According to HSE06+D3(BJ), triclinic C14H4Br6N4 [P-1] (remark: doubtful) has a reciprocal of the direction-averaged inverse hole effective mass of 2.053 m₀.

At the r2SCAN+SOC level, cubic ThRhAs [F-43m] (on the lattice of ThRhSb) (remark: doubtful: the gap is so narrow that the bands may be inverted) shows a reciprocal of the direction-averaged inverse hole effective mass of 0.143 m₀.

According to LDA, triclinic C2H7N3S2 [P-1] (remark: doubtful) has a reciprocal of the direction-averaged inverse hole effective mass of 3.718 m₀.

At the GGA-PBEsol level, tetragonal K3Tl2Br5 [I4/mmm] shows a reciprocal of the direction-averaged inverse hole effective mass of 0.514 m₀.

At the PBEsol+D3 level, monoclinic Cs3NaAu2Sb2 [Pm] (remark: doubtful) shows a reciprocal of the direction-averaged inverse hole effective mass of 1.270 m₀.

At the vdW-DF2 level, orthorhombic BaLaCuS2Se [Cmcm] shows a reciprocal of the direction-averaged inverse hole effective mass of 0.733 m₀.

At the r2SCAN+rVV10 level, rhombohedral InBiSe2 [R3m] (+1.5% uniaxial strain along [1-100]) shows a reciprocal of the direction-averaged inverse hole effective mass of 0.234 m₀, a strain energy of 0.842 meV per atom and a uniaxial normal stress (compression negative) of 0.619 GPa.

According to GLLB-SC, tetragonal Ca2B2SiO7 [P-42_1m] (+1% uniaxial strain along [100]) (remark: doubtful) has a reciprocal of the direction-averaged inverse hole effective mass of 7.228 m₀.

At the r²SCAN level, trigonal CaCu2S2 [P-3m1] shows a reciprocal of the direction-averaged inverse hole effective mass of 0.480 m₀.

At the r²SCAN level, monoclinic HfZrMo4O16 [C2/m] (+1% uniaxial strain along [100]) (remark: doubtful) shows a reciprocal of the direction-averaged inverse hole effective mass of 2.282 m₀.

According to GGA-PBEsol, rhombohedral CaIn2CdCl6 [R3] has a reciprocal of the direction-averaged inverse hole effective mass of 2.516 m₀.

At the TASK level, trigonal Mg2CdZnS4 [P3m1] shows a reciprocal of the direction-averaged inverse hole effective mass of 0.770 m₀.

At the rVV10 level, orthorhombic SnH3Cl [Cmc2_1] shows a reciprocal of the direction-averaged inverse hole effective mass of 1.375 m₀.

At the r²SCAN level, tetragonal ScZrTaO6 [P4_2nm] (+1.5% shear strain between [001] and [110]) shows a reciprocal of the direction-averaged inverse hole effective mass of 2.032 m₀, a strain energy of 0.841 meV per atom and a shearing stress (τ) of 1.478 GPa.

According to GGA-PBEsol, rhombohedral Hf3TiO8 [R-3m] (at 8 GPa) has a reciprocal of the direction-averaged inverse hole effective mass of 0.731 m₀.

According to r²SCAN, In2Al4As3P3 [P3m1] (+0.75% biaxial strain in the (0001) plane) has a reciprocal of the direction-averaged inverse hole effective mass of 0.295 m₀, a strain energy of 1.325 meV per atom and a mean in-plane stress (negative in compression) of 1.212 GPa.